## tetragonal Sr2MgWO6
CHGNet 0.3.0 (machine-learned potential) results
atomic volume: 12.9 A^3/atom

## Sn3Si5Ge4 (P31m)
GFN1-xTB (tight binding) results
atomic volume: 25.3 A^3/atom

## InAl5N6 (indium aluminum nitride) (Cm)
PET-MAD-S 1.6 (machine-learned potential) results
atomic volume: 11.2 A^3/atom

## HfSnSe4 (hafnium tin selenide) (Pc)
DFT (PBE) results
atomic volume: 24.3 A^3/atom